Simulation summary

PbCrO4 (lead chromate) (Cmmm) was studied in vdW-DF-cx, where its density of states within about 0.2 eV of the Fermi level equals 0.408 states/eV per atom, its spin polarisation near the Fermi level equals 97.62 % and its largest spin moment on one atom equals 2.019 μB.
Within PBE+D3(BJ), a 2D form of BiSb2ScTe6 (Pm) (1-layer-thick film) (remark: doubtful) is found to have an ionization energy of 5.4 eV.
Within vdW-DF-cx, the (11-20) surface plane of N2TaW (P-6m2) (8.7 Å thick layer) is found to have a work function of 4.6 eV.
Fe3NiPdPt (Amm2) was studied in DFT-PBE, where its net moment equals 1.6 μB/atom.
A neutral rubidium vacancy in cubic perovskite rubidium magnesium fluoride (Pm-3m) (40-atom supercell, elemental reference states) was studied in DFT (r2SCAN), where its defect formation energy equals 7.3 eV.
Within DFT-PBE, the (11-20) surface plane of α-tungsten carbide (5.8 Å thick layer) is found to have a density of states within about 0.2 eV of the Fermi level of 0.603 states/eV per atom.
Within HSE06@PBE, the (100) surface plane of ferroelectric orthorhombic hafnia (5.2 Å thick layer) is found to have an ionization energy of 8.7 eV.
Within rSCAN, MoSi4W (P21/m) is found to have a density of states within about 0.4 eV of the Fermi level of 0.099 states/eV per atom.
The (001) surface plane of rock-salt magnesium sulfide (7.8 Å thick layer) was studied in HSE06@PBE, where its calculated band gap equals 3.8 eV.
The (11-20) surface plane of HgSe2Zn (P3m1) (6.2 Å thick layer) was studied in revPBE, where its ionization energy equals 5.6 eV.
Within DFT-PBEsol, GeSiW (I4mm) is found to have a density of states within about 0.4 eV of the Fermi level of 0.195 states/eV per atom, a shear modulus (Hill average) of 167.5 GPa, a Young's modulus (Hill average) of 397.9 GPa, an elastic constant C11 of 385.6 GPa, an elastic constant C12 of 137.2 GPa and an elastic constant C13 of 103.0 GPa.
Ga2PAs (P3m1) was studied in revPBE, where its energy of formation equals -0.4 eV/atom.
Mo3S8V (Pmm2) was studied in DFT (r2SCAN), where its density of states within about 0.4 eV of the Fermi level equals 0.223 states/eV per atom.
Within DFT (r2SCAN), an indium-on-silicon substitution in Ge3N8Si3 (P-6) (1 of 6 replaced) is found to have a largest spin moment on one atom of 0.152 μB.
Within DFT-PBE, Cu4HfSe8TiZn2 (C2) (remark: doubtful) is found to have a hole mass (harmonic mean over directions) of 0.716 m_e.
Within DFT-PBEsol, the (001) surface of Li4NH (I41/a) (9.8 Å film) is found to have an ionization energy of 2.4 eV.